Calculated properties

We ran DFT (r2SCAN) on an O vacancy holding one H in amorphous In-Ga oxide (In:Ga = 1:5) (charge -1, with H bonded to Ga at 1.53 Å, and 2.56 Å from the nearest O) (remark: a learned potential made the glass; this method's wavenumbers just missed their lab check) and found that its maximum harmonic vibrational wavenumber of H is 2049 cm⁻¹ and its net Bader charge of H is -0.39 e.
We ran DFT (r2SCAN) on a V_O filled by one H in amorphous In-Zn-O, In:Zn = 1:3 (H attached to Zn (1.63 Å) and a second Zn (1.66 Å), 2.32 Å from the closest O, charge state q = -1) (remark: a learned potential made the glass; this method's wavenumbers just missed their lab check) and found that its maximum harmonic vibrational wavenumber of H is 1639 cm⁻¹ and its net Bader charge of H is -0.40 e.
When H_O (one H on an O site) in amorphous In-Ga-Zn oxide with In:Ga:Zn = 2:1:2 (H attached to Ga (1.56 Å) and a second Ga (1.86 Å), 2.24 Å from the closest O, charge state q = -1) is calculated with DFT (r2SCAN) (remark: a learned potential made the glass; this method's wavenumbers just missed their lab check), the maximum harmonic vibrational wavenumber of H is 1976 cm⁻¹ and the net Bader charge of H is -0.44 e.
We ran DFT (r2SCAN) on hydrogen interstitial (H_i) in amorphous Ga-Zn oxide with Ga:Zn = 1:1 (H attached to Zn (1.60 Å) and a second Zn (1.82 Å), 2.43 Å from the closest O, charge state q = -1) (remark: a learned potential made the glass; this method's wavenumbers just missed their lab check) and found that its maximum harmonic vibrational wavenumber of H is 1687 cm⁻¹ and its net Bader charge of H is -0.41 e.
We ran DFT (r2SCAN) on H_O (one H on an O site) in amorphous In-Ga-Zn oxide with In:Ga:Zn = 5:1:3 (charge state +1, H–Zn bond 1.66 Å, H–In bonds 2.03 and 2.20 Å, shortest H–O distance 2.76 Å) (remark: a learned potential made the glass; this method's wavenumbers just missed their lab check) and found that its maximum harmonic vibrational wavenumber of H is 1489 cm⁻¹ and its net Bader charge of H is -0.48 e.
When H_i in a-In-Ga-Zn-O (In:Ga:Zn = 4:2:3) (H attached to In (1.83 Å) and a second In (2.14 Å), 2.48 Å from the closest O, charge state q = -1) is calculated with DFT (r2SCAN) (remark: a learned potential made the glass; this method's wavenumbers just missed their lab check), the maximum harmonic vibrational wavenumber of H is 1517 cm⁻¹ and the net Bader charge of H is -0.46 e.
We ran DFT (r2SCAN) on H_O (one H on an O site) in amorphous In-Ga-Zn oxide with In:Ga:Zn = 2:1:3 (defect charge +1, H bridging Zn and In at 1.81 and 1.88 Å respectively, H to nearest O 2.78 Å) (remark: a learned potential made the glass; this method's wavenumbers just missed their lab check) and found that its maximum harmonic vibrational wavenumber of H is 1335 cm⁻¹ and its net Bader charge of H is -0.47 e.
We ran DFT (r2SCAN) on H_i in a-In-Ga-Zn-O (In:Ga:Zn = 1:1:4) (H attached to Zn (1.64 Å) and a second Zn (1.71 Å), 2.58 Å from the closest O, charge state q = -1) (remark: a learned potential made the glass; this method's wavenumbers just missed their lab check) and found that its maximum harmonic vibrational wavenumber of H is 1676 cm⁻¹ and its net Bader charge of H is -0.47 e.
When H_O (one H on an O site) in amorphous In-Ga-Zn oxide with In:Ga:Zn = 3:1:1 (H attached to In (1.75 Å) and a second In (2.44 Å), 2.36 Å from the closest O, charge state q = -1) is calculated with DFT (r2SCAN) (remark: a learned potential made the glass; this method's wavenumbers just missed their lab check), the maximum harmonic vibrational wavenumber of H is 1712 cm⁻¹ and the net Bader charge of H is -0.40 e.
We ran DFT (r2SCAN) on H_i in a-In-Ga-Zn-O (In:Ga:Zn = 2:3:1) (defect charge -1, H bridging Ga and Zn at 1.61 and 1.74 Å respectively, H to nearest O 2.45 Å) (remark: a learned potential made the glass; this method's wavenumbers just missed their lab check) and found that its maximum harmonic vibrational wavenumber of H is 1852 cm⁻¹ and its net Bader charge of H is -0.45 e.
We ran DFT (r2SCAN) on H_i in a-In-Ga-Zn-O (In:Ga:Zn = 2:1:1) (defect charge -1, H bridging Zn and In at 1.69 and 1.91 Å respectively, H to nearest O 2.48 Å) (remark: a learned potential made the glass; this method's wavenumbers just missed their lab check) and found that its maximum harmonic vibrational wavenumber of H is 1497 cm⁻¹ and its net Bader charge of H is -0.46 e.
When H_O (one H on an O site) in amorphous In-Ga-Zn oxide with In:Ga:Zn = 1:4:1 (-1 charge state, H–Ga bond length 1.56 Å, shortest H···O distance 2.56 Å) is calculated with DFT (r2SCAN) (remark: a learned potential made the glass; this method's wavenumbers just missed their lab check), the maximum harmonic vibrational wavenumber of H is 1912 cm⁻¹ and the net Bader charge of H is -0.40 e.
When interstitial H in amorphous In-Ga-Zn oxide (In:Ga:Zn = 3:2:1) (charge -1, with H bonded to Ga at 1.53 Å, In at 2.32 Å, and 2.26 Å from the nearest O) is calculated with DFT (r2SCAN) (remark: a learned potential made the glass; this method's wavenumbers just missed their lab check), the maximum harmonic vibrational wavenumber of H is 2038 cm⁻¹ and the net Bader charge of H is -0.36 e.
We ran DFT (r2SCAN) on V_OH defect (one H inside an O vacancy) in amorphous InGaZnO$_4$ (defect charge -1, H bridging Zn and Ga at 1.58 and 1.96 Å respectively, H to nearest O 2.41 Å) (remark: a learned potential made the glass; this method's wavenumbers just missed their lab check) and found that its maximum harmonic vibrational wavenumber of H is 1717 cm⁻¹ and its net Bader charge of H is -0.44 e.
When a V_O filled by one H in amorphous In-Ga-O, In:Ga = 1:1 (-1 charge state, H–In bond length 1.80 Å, shortest H···O distance 2.64 Å) is calculated with DFT (r2SCAN) (remark: a learned potential made the glass; this method's wavenumbers just missed their lab check), the maximum harmonic vibrational wavenumber of H is 1508 cm⁻¹ and the net Bader charge of H is -0.44 e.
We ran DFT (r2SCAN) on H_O (one H on an O site) in amorphous In-Ga-Zn oxide with In:Ga:Zn = 3:1:2 (H attached to In (1.87 Å) and a second In (2.10 Å), 2.91 Å from the closest O, charge state q = +1) (remark: a learned potential made the glass; this method's wavenumbers just missed their lab check) and found that its maximum harmonic vibrational wavenumber of H is 1306 cm⁻¹ and its net Bader charge of H is -0.44 e.
We ran DFT (r2SCAN) on V_OH defect (one H inside an O vacancy) in amorphous Ga$_2$O$_3$ (H attached to Ga (1.59 Å) and a second Ga (2.15 Å), 2.50 Å from the closest O, charge state q = +1) (remark: a learned potential made the glass; this method's wavenumbers just missed their lab check) and found that its maximum harmonic vibrational wavenumber of H is 1745 cm⁻¹ and its net Bader charge of H is -0.46 e.
When hydrogen interstitial (H_i) in amorphous Ga-Zn oxide with Ga:Zn = 2:1 (defect charge -1, H bridging Ga and Zn at 1.63 and 1.79 Å respectively, H to nearest O 2.61 Å) is calculated with DFT (r2SCAN) (remark: a learned potential made the glass; this method's wavenumbers just missed their lab check), the maximum harmonic vibrational wavenumber of H is 1704 cm⁻¹ and the net Bader charge of H is -0.45 e.
When H_O (one H on an O site) in amorphous In-Ga-Zn oxide with In:Ga:Zn = 1:2:1 (-1 charge state, H–Ga bond length 1.53 Å, shortest H···O distance 2.55 Å) is calculated with DFT (r2SCAN) (remark: a learned potential made the glass; this method's wavenumbers just missed their lab check), the maximum harmonic vibrational wavenumber of H is 2030 cm⁻¹ and the net Bader charge of H is -0.40 e.
We ran DFT (r2SCAN) on H_i in a-In-Ga-Zn-O (In:Ga:Zn = 5:1:6) (charge -1, with H bonded to Zn at 1.63 Å, Zn at 1.86 Å, In at 2.01 Å, Zn at 2.16 Å, and 2.38 Å from the nearest O) (remark: a learned potential made the glass; this method's wavenumbers just missed their lab check) and found that its maximum harmonic vibrational wavenumber of H is 1605 cm⁻¹ and its net Bader charge of H is -0.47 e.
When H_O (one H on an O site) in amorphous In-Sn-Zn oxide with In:Sn:Zn = 1:1:1 (charge state +1, H–Sn bond 1.89 Å, H–In bonds 1.96 and 2.36 Å, shortest H–O distance 2.58 Å) is calculated with DFT (r2SCAN) (remark: a learned potential made the glass; this method's wavenumbers just missed their lab check), the maximum harmonic vibrational wavenumber of H is 1403 cm⁻¹ and the net Bader charge of H is -0.48 e.
We ran DFT (r2SCAN) on H_O (one H on an O site) in amorphous In-Ga-Zn oxide with In:Ga:Zn = 1:3:6 (defect charge +1, H bridging Ga and Zn at 1.59 and 2.05 Å respectively, H to nearest O 2.51 Å) (remark: a learned potential made the glass; this method's wavenumbers just missed their lab check) and found that its maximum harmonic vibrational wavenumber of H is 1786 cm⁻¹ and its net Bader charge of H is -0.45 e.
We ran DFT (r2SCAN) on H_i in a-In-Ga-Zn-O (In:Ga:Zn = 10:1:1) (-1 charge state, H–In bond length 1.76 Å, shortest H···O distance 2.79 Å) (remark: a learned potential made the glass; this method's wavenumbers just missed their lab check) and found that its maximum harmonic vibrational wavenumber of H is 1604 cm⁻¹ and its net Bader charge of H is -0.39 e.
When a V_O filled by one H in amorphous In-Ga-O, In:Ga = 1:2 (H attached to Ga (1.67 Å) and a second Ga (1.69 Å), 2.50 Å from the closest O, charge state q = +1) is calculated with DFT (r2SCAN) (remark: a learned potential made the glass; this method's wavenumbers just missed their lab check), the maximum harmonic vibrational wavenumber of H is 1793 cm⁻¹ and the net Bader charge of H is -0.46 e.
When H_O (one H on an O site) in amorphous In-Ga-Zn oxide with In:Ga:Zn = 1:3:2 (H attached to In (1.88 Å) and a second In (1.95 Å), 2.84 Å from the closest O, charge state q = +1) is calculated with DFT (r2SCAN) (remark: a learned potential made the glass; this method's wavenumbers just missed their lab check), the maximum harmonic vibrational wavenumber of H is 1470 cm⁻¹ and the net Bader charge of H is -0.45 e.
When an O vacancy holding one H in amorphous In-Ga oxide (In:Ga = 3:1) (charge +1, with H bonded to Ga at 1.69 Å, In at 1.99 Å, and 2.73 Å from the nearest O) is calculated with DFT (r2SCAN) (remark: a learned potential made the glass; this method's wavenumbers just missed their lab check), the maximum harmonic vibrational wavenumber of H is 1540 cm⁻¹ and the net Bader charge of H is -0.48 e.
When H_i in a-In-Ga-Zn-O (In:Ga:Zn = 4:1:1) (defect charge -1, H bridging Zn and In at 1.64 and 1.86 Å respectively, H to nearest O 2.44 Å) is calculated with DFT (r2SCAN) (remark: a learned potential made the glass; this method's wavenumbers just missed their lab check), the maximum harmonic vibrational wavenumber of H is 1580 cm⁻¹ and the net Bader charge of H is -0.42 e.
When a V_O filled by one H in amorphous In-Zn-O, In:Zn = 1:2 (defect charge +1, H bridging Zn and In at 1.69 and 2.05 Å respectively, H to nearest O 2.74 Å) is calculated with DFT (r2SCAN) (remark: a learned potential made the glass; this method's wavenumbers just missed their lab check), the maximum harmonic vibrational wavenumber of H is 1385 cm⁻¹ and the net Bader charge of H is -0.48 e.
We ran DFT (r2SCAN) on an O vacancy holding one H in amorphous Ga-Zn oxide (Ga:Zn = 1:2) (charge +1, with H bonded to Zn at 1.68 Å, Zn at 1.72 Å, and 2.94 Å from the nearest O) (remark: a learned potential made the glass; this method's wavenumbers just missed their lab check) and found that its maximum harmonic vibrational wavenumber of H is 1522 cm⁻¹ and its net Bader charge of H is -0.44 e.
We ran DFT (r2SCAN) on an O vacancy holding one H in amorphous In-Ga-Zn oxide (In:Ga:Zn = 1:1:2) (charge +1, with H bonded to In at 1.72 Å, and 2.52 Å from the nearest O) (remark: a learned potential made the glass; this method's wavenumbers just missed their lab check) and found that its maximum harmonic vibrational wavenumber of H is 1781 cm⁻¹ and its net Bader charge of H is -0.34 e.
When an O vacancy holding one H in amorphous In-Si oxide (In:Si = 5:1) (charge -1, with H bonded to In at 1.88 Å, In at 1.98 Å, In at 2.42 Å, and 2.39 Å from the nearest O) is calculated with DFT (r2SCAN) (remark: a learned potential made the glass; this method's wavenumbers just missed their lab check), the maximum harmonic vibrational wavenumber of H is 1392 cm⁻¹ and the net Bader charge of H is -0.49 e.